DFT results

- Be₂Se₃Zn [Cmc2₁]: DFT-HSE06 calculated Eg^dir 4.16 eV
- ordered Mg₀.₅Cd₀.₅Se [Pna2₁]: HSEsol mean atomic volume 26.9 Å³/atom
- La₆O₁₂W [R3̄]: r²SCAN+rVV10 E_f -3.56 eV/atom [experiment: La6O12W (phase not stated): formation enthalpy -6412 kJ/mol]
- Pd₃Zn₄ [Immm]: r²SCAN, from the optical spectrum ħω_p (Drude) 6.84 eV
- CuO₆SbV [Pc]: r²SCAN+U shear modulus of elasticity 75 GPa, Young's modulus E 195 GPa
- InSn2I5 [I4/mcm], (213) surface: r²SCAN+rVV10 (remark: perhaps lowered by a distortion) specific surface energy 0.22 J/m2
- C49 HfSi₂: Ziman's formula (on r²SCAN's electron-phonon coupling, with PBEsol's spin-orbit correction) r2SCAN phonon-limited temperature coefficient of resistivity α at 300 K with any correction for spin-orbit coupling 0.402 % per K
- Ge₅Mn₁₂ (121) [I4/m]: DFT-r2SCAN specific surface energy 1.19 J/m2
- K2AuBi [Cmcm]: rev-vdW-DF2 magnetic moment 0.00 μB per atom
- CaCrO4 [I41/amd]: DFT-r2SCAN Debye sound velocity 3.39 km s⁻¹, maximum speed of sound in any direction 7.82 km s⁻¹, minimum sound velocity over all directions 1.49 km s⁻¹, characteristic acoustic impedance of the polycrystalline material 19.6 MRayl, minimum lattice thermal conductivity at 300 K (Cahill model) 1.04 W/m·K
- AuScSi (101̄2) [P6̄m2]: DFT-r2SCAN specific surface energy 1.42 J/m2
- CsErTe₂ [R3̄m]: r²SCAN+rVV10 mean atomic volume 38.2 Å³/atom